DFT results

Formula; Space group; System; Functional; Remark; Result
PbCl2; -; 2D sheet, using the PbBr2 cell parameters; DFT (PBE); -; hole conductivity effective mass (directional harmonic mean) 1.666 m₀
TiSiO4; P2; under uniaxial strain of -3.6% in the [010] direction; PBEsol+U; doubtful; hole conductivity effective mass (directional harmonic mean) 2.198 m₀
PbRbI2Br; Pmmm; at 2 GPa; PBE+D3(BJ); -; hole conductivity effective mass (directional harmonic mean) 0.296 m₀
BaAl2HfO6; P4/mmm; at 7.5 GPa; revTPSS; doubtful; hole conductivity effective mass (directional harmonic mean) 1.764 m₀
Zn2SnSiO6; R3; -; r2SCAN meta-GGA; -; hole conductivity effective mass (directional harmonic mean) 2.501 m₀
Ti3ZrSr4O12; Pmmm; under biaxial strain of +0.5% in the (010) plane; r2SCAN meta-GGA; doubtful; hole conductivity effective mass (directional harmonic mean) 1.268 m₀
Mg3CdN2I2; Cmm2; -; PBE+D3; doubtful; hole conductivity effective mass (directional harmonic mean) 2.143 m₀
Zr3HfO8; Amm2; under biaxial strain of -0.75% in the (001) plane; DFT (PBE); -; "hole conductivity effective mass (directional harmonic mean) 1.276 m₀; ΔE vs. the undeformed cell 2.396 meV atom⁻¹; average in-plane stress (tensile positive) -4.118 GPa"
Y2MgTe4; P-6m2; under biaxial strain of +1% in the (0001) plane; DFT (PBE); -; "hole conductivity effective mass (directional harmonic mean) 0.748 m₀; ΔE vs. the undeformed cell 1.405 meV atom⁻¹; average in-plane stress (tensile positive) 0.556 GPa"
Zr2SrBaO6; Fm-3m; -; DFT (PBE); doubtful; hole conductivity effective mass (directional harmonic mean) 1.218 m₀
rhombohedral perovskite GaLaO3; -; under uniaxial strain of +0.75% in the [0001] direction; r2SCAN+D4; doubtful; hole conductivity effective mass (directional harmonic mean) 1.308 m₀
CuNaO; I4/mmm; under biaxial strain of -4.5% in the (100) plane; DFT (PBE); doubtful; hole conductivity effective mass (directional harmonic mean) 1.171 m₀
TiHfI8; P2; uniaxial ε_[100] = +1%, ε⊥ = 0; PBE+D3(BJ); -; "hole conductivity effective mass (directional harmonic mean) 0.603 m₀; ΔE vs. the undeformed cell 0.382 meV atom⁻¹; uniaxial stress σ (positive in tension) 0.358 GPa"
SnTiBa2O6; Pmm2; -; DFT (PBE); doubtful; hole conductivity effective mass (directional harmonic mean) 1.163 m₀
Pb2TiHfO6; Pmm2; -3% biaxial strain in the (001) plane, other dimensions held; DFT-LDA; doubtful; hole conductivity effective mass (directional harmonic mean) 0.419 m₀
FeSi-type RuSi; -; -; DFT (PBE); doubtful: the gap is so narrow that the bands may be inverted; hole conductivity effective mass (directional harmonic mean) 1.397 m₀